Calculated properties

compound & space group & system & method & remark & result & experiment \\
\hline
cobalt nickel boride CoNi$_{3}$B$_{2}$ & C2, monoclinic & -3.6% biaxial strain parallel to (100) & DFT-PBE & - & density of states within about 0.4 eV of the Fermi energy 0.793 states/eV per atom; maximum local spin moment 0.008 μB; strain energy 29.89 meV atom⁻¹; mean in-plane stress σ$_{∥}$ (positive = tensile) -15.65 GPa & - \\
Co3 Ge2 Ni5 Si2 & P3m1, trigonal & using the Pt$_{3}$Ni$_{5}$Ge$_{2}$Si$_{2}$ cell parameters & DFT (r2SCAN) & - & density of states within about 0.4 eV of the Fermi energy 0.780 states/eV per atom & - \\
tungsten molybdenum nitride WMoN$_{2}$ & P3m1, trigonal & +1.2% biaxial strain parallel to (0001) & DFT (r2SCAN) & - & density of states within about 0.4 eV of the Fermi energy 0.685 states/eV per atom & - \\
niobium titanium oxide NbTi$_{3}$O$_{8}$ & C2/m, monoclinic & -2.4% biaxial strain parallel to (100) & DFT (r2SCAN) & doubtful: the average over energy may be far from the value at the Fermi level itself, and can even change the other way & density of states within about 0.4 eV of the Fermi energy 0.335 states/eV per atom & - \\
Ti-Ta-Al compound TiTa$_{2}$Al$_{9}$ & Fmmm, orthorhombic & (001) in-plane biaxial strain of +1.5%, no out-of-plane cell relaxation & DFT-PBEsol & - & density of states within about 0.4 eV of the Fermi energy 0.271 states/eV per atom; strain energy 7.251 meV atom⁻¹; mean in-plane stress σ$_{∥}$ (positive = tensile) 4.798 GPa & - \\
hafnium tantalum niobium carbide Hf$_{2}$Ta$_{3}$NbC$_{6}$ & Cm, monoclinic & - & optB88-vdW & - & density of states within about 0.4 eV of the Fermi energy 0.301 states/eV per atom & - \\
NiGe2 & Cmce & +1% biaxial strain in the (001) plane & DFT (r2SCAN) & - & density of states within about 0.4 eV of the Fermi energy 0.361 states/eV per atom; mean in-plane stress σ$_{∥}$ (positive = tensile) 2.353 GPa & - \\
molybdenum tin sulfide MoSn$_{3}$S$_{8}$ & R$\bar{3}$m, rhombohedral & -2.4% biaxial strain parallel to (11$\bar{2}$0) & rev-vdW-DF2 & doubtful: differences from other cells or methods may come from unequal k-meshes, smearings or other settings & density of states within about 0.4 eV of the Fermi energy 0.432 states/eV per atom; electron spin polarization in an energy window around E$_{F}$ 21.81 %; maximum local spin moment 0.879 μB & - \\
tungsten platinum silicide W$_{4}$PtSi$_{7}$ & Amm2, orthorhombic & at a pressure of 4 GPa & DFT (LDA) & - & density of states within about 0.4 eV of the Fermi energy 0.430 states/eV per atom & - \\
C4 Hf1 Nb1 Si2 & P3m1, trigonal & uniaxially strained by -1.5% along [0001] & DFT-PBEsol & - & density of states within about 0.4 eV of the Fermi energy 0.265 states/eV per atom; strain energy 2.185 meV atom⁻¹; σ$_{uniaxial}$ (tensile > 0) -3.257 GPa & - \\
vanadium tin sulfide VSnS$_{4}$ & P2/m, monoclinic & - & DFT-PBE & not the ground state & density of states within about 0.4 eV of the Fermi energy 0.508 states/eV per atom; maximum local spin moment 1.175 μB & - \\
iron arsenide FeAs & P6$_{3}$/mmc, hexagonal & - & DFT (r2SCAN) & - & density of states within about 0.4 eV of the Fermi energy 0.899 states/eV per atom; electron spin polarization in an energy window around E$_{F}$ -42.54 %; maximum local spin moment 1.586 μB & FeAs (MnP type, Pnma): ordered moment 0.5 μB (for Fe, double helix magnetic order) \\
tantalum niobium carbide TaNbC$_{2}$ & C2/m, monoclinic & ordered, space group C2/m & DFT-PBEsol & - & density of states within about 0.4 eV of the Fermi energy 0.333 states/eV per atom; VRH shear modulus G 223.1 GPa; E$_{VRH}$ 547.0 GPa; highest phonon frequency at q = 0 for the cell used in the calculation 677.4 1/cm; ΔE relative to the Cm configuration -0.141 meV atom⁻¹ & - \\
FeWN2 & P-6m2 & - & DFT (r2SCAN) & - & density of states within about 0.4 eV of the Fermi energy 0.343 states/eV per atom; maximum local spin moment 3.377 μB & - \\
SrLaCuO4 & Cmmm & -0.8% biaxial strain in the (001) plane & DFT-PBEsol & - & density of states within about 0.4 eV of the Fermi energy 0.250 states/eV per atom; strain energy 1.355 meV atom⁻¹ & - \\
tungsten molybdenum tin sulfide W$_{2}$MoSnS$_{8}$ & P$\bar{6}$m2, hexagonal & - & DFT (LDA) & - & density of states within about 0.4 eV of the Fermi energy 0.099 states/eV per atom & - \\
Ti-Mo-Ni compound TiMo$_{2}$Ni$_{9}$ & R3m, rhombohedral & - & SCAN & - & density of states within about 0.4 eV of the Fermi energy 0.796 states/eV per atom & - \\
Al3 As8 B5 & Pm, monoclinic & at a pressure of 6 GPa & r2SCAN+rVV10 & - & density of states within about 0.4 eV of the Fermi energy 0.166 states/eV per atom & - \\
C6 Si5 Ta1 & P3m1, trigonal & -2.4% biaxial strain parallel to (11$\bar{2}$0) & DFT-PBEsol & - & density of states within about 0.4 eV of the Fermi energy 0.177 states/eV per atom; strain energy 20.69 meV atom⁻¹; mean in-plane stress σ$_{∥}$ (positive = tensile) -12.79 GPa & - \\
Pt2 S2 Se1 Te1 & Cm, monoclinic & - & DFT-PBE & - & density of states within about 0.4 eV of the Fermi energy 0.250 states/eV per atom & - \\
Mn-Fe-Pt-Ni compound MnFe$_{2}$PtNi$_{8}$ & Pmmm, orthorhombic & - & WC & - & density of states within about 0.4 eV of the Fermi energy 0.794 states/eV per atom; electron spin polarization in an energy window around E$_{F}$ -35.47 %; maximum local spin moment 3.347 μB & - \\
Ru-Ir compound Ru$_{6}$Ir & P$\bar{3}$m1, trigonal & at a pressure of 6 GPa & PW91 & - & density of states within about 0.4 eV of the Fermi energy 0.867 states/eV per atom & - \\
PtNi6CuAl8 & Pmmm & - & DFT (r2SCAN) & - & density of states within about 0.4 eV of the Fermi energy 0.334 states/eV per atom & - \\
niobium molybdenum silicide NbMoSi$_{4}$ & Cmme, orthorhombic & - & LAK & - & density of states within about 0.4 eV of the Fermi energy 0.253 states/eV per atom & - \\